First-principles data

| crystal | space group | case | functional | remark | surface energy [J/m²] |
|---|---|---|---|---|---|
| layered hexagonal AlN(11-20) surface | - | 6.6 Å film | RPBE | doubtful: it includes the strain energy of another functional's geometry | 1.7 |
| MoSi2C3(010) surface | Imm2, No. 44 | 9.6 Å film | SevenNet-l3i5 (machine-learned potential) | - | 1.7 |
| GeZrO4(010) surface | Cmmm, No. 65 | 13.4 Å film | PBE | doubtful: it includes the strain energy of another functional's geometry | 0.9 |
| vacancy-ordered double perovskite Rb2PdCl6 | Fm-3m | (111) surface, 22.7 Å film | PBEsol | - | 0.1 |
| hexagonal close-packed Ru(0001) surface | - | 8.5 Å film | PET-MAD-S 1.6 (machine-learned potential) | - | 2.7 |
| Ga3LiNa2S3Se3(10-10) surface | P31m, No. 157 | 16.7 Å film | PET-OMAD-S (machine-learned potential) | doubtful: the cells may differ in a second way, such as a distortion that only some of them made, so their differences needn't come from the stated change | 0.1 |
| WHfN2(11-20) surface | P-6m2, No. 187 | 7.4 Å film | PBE | - | 2.3 |
| Au3Li | Pm-3m | (111) surface, 11.5 Å film | r²SCAN+D3(BJ) | doubtful: it includes the strain energy of another functional's geometry | 1.2 |
| Al5Ni4Pt(110) surface | P4/mmm, No. 123 | 8.2 Å film | r2SCAN | doubtful: it includes the strain energy of another functional's geometry | 1.6 |
| CuW(100) surface | P4/nmm, No. 129 | 4.8 Å film | PBEsol | - | 2.9 |
| CSi3(11-20) surface | P3m1, No. 156 | 8.4 Å film | Tersoff (force field) | - | 0.8 |
| ReNbSi(10-10) surface | P-62m, No. 189 | 5.9 Å film | MACE-MPA-0 (machine-learned potential) | - | 2.6 |
| CoCu | P-6m2 | (11-20) surface, 7.4 Å film | RPBE | doubtful: it includes the strain energy of another functional's geometry | 2.2 |
| Ti2CSi | P21/m | (100) surface, 4.7 Å film | PBE | - | 1.3 |
| AlAg(11-20) surface | R-3m, No. 166 | 5.9 Å film | PBE | - | 0.8 |
| Al2NiRu(110) surface | P4/mmm, No. 123 | 4.2 Å film | vdW-DF-cx | doubtful: it includes the strain energy of another functional's geometry | 2.6 |
| Hf4CN(100) surface | Cmmm, No. 65 | 15.2 Å film | SevenNet-l3i5 (machine-learned potential) | - | 1.5 |
| ordered MoGe0.5Si1.5(010) surface | Amm2, No. 38 | 6.8 Å film | PET-MAD-S 1.6 (machine-learned potential) | - | 2.0 |
| W2Ti(100) surface | Fmmm, No. 69 | 4.7 Å film | PBEsol | - | 3.3 |
| AlGa2P2As(11-20) surface | P3m1, No. 156 | 3.9 Å film | PW91 | doubtful: it includes the strain energy of another functional's geometry | 0.6 |
| PbSnTe2 | C2/m | (010) surface, 9.2 Å film | PBE | - | 0.2 |
| Sn2CuPt(10-10) surface | P-3m1, No. 164 | 7.1 Å film | LDA | - | 1.1 |
| SnCuAg2(100) surface | Pmmn, No. 59 | 7.1 Å film | RPBE | - | 0.7 |
| zinc-blende CdS | F-43m | (110) surface, 16.8 Å film | PW91 | doubtful: it includes the strain energy of another functional's geometry | 0.4 |